DFT results

Formula  Case  Theory  Remark  Classical barrier for electron capture at charge state +1 (configuration-coordinate diagram) [eV]  Marcus-theory energy barrier to electron capture, initial charge +1 [eV]
baddeleyite-type hafnium oxide  S(O) defect, on the O site with 3 Hf neighbours at a mean 2.08 Å, net spin 1 μB at charge +1 and 0 μB at charge 0  HSE06 hybrid DFT  it has rearranged away from the named sites; one charge is never the lowest (negative U); such barriers missed their lab check, and real ones can be far lower  1.12  1.72